Computed values

DD-r2SCANH with spin-orbit coupling run on Ga2Al4O9 (space group P-3c1) finished: DD-r²SCANH direct–fundamental gap difference Eg,dir − Eg = 0.06 eV
DFT (r2SCAN) run on AuCu3-type YIn3 finished: ρ_calc = 7.33 g/cm3, formation energy with respect to competing phases = -96 meV/atom, cohesive energy = 3.36 eV atom⁻¹, DOS at the Fermi level = 0.49 per eV per atom
DFT-PBE run on full-Heusler DyPd2Sb (remark: 4f moments left out) finished: magnetic moment per atom = 0.00 μB/atom
DFT-PBE run on InAlF4 (space group Ama2) finished: calculated E_gap = 4.41 eV
DFT (r2SCAN) run on BaAl4 (space group I4/mmm) finished: enthalpy of formation = -0.28 eV atom⁻¹ [expt.: formation enthalpy -28 kcal/mol (298 K)]
GW (G0W0 from r2SCAN) run on β-K2SO4-type Ba2SiO4, start: r²SCAN finished: calculated E_gap = 7.47 eV
DFT-PBE run on Re3B (space group Pnma) finished: enthalpy of formation = -0.19 eV atom⁻¹
r2SCAN+U run on TlMnF4 (space group C2/c) finished: ρ_calc = 6.10 g/cm3, formation energy with respect to competing phases = -28 meV/atom